First-principles data

Boltzmann equation in the hybrid HSE06 run on CuPt-ordered GaAlAs2, temperature: 100 finished: orientationally averaged κph at T = 100 K from the BTE with HSE06 force constants = 197.11 W/(m·K), lattice contribution to the thermal conductivity at 100 K, minimized over direction (Boltzmann equation, HSE06 hybrid functional) = 178.80 W/(m·K), highest-to-lowest directional ratio of lattice thermal conductivity κl at 100 K obtained by solving the BTE with HSE06 = 1.15, mean frequency-normalised phonon linewidth at 100 K from HSE06 Boltzmann transport = 0.07 %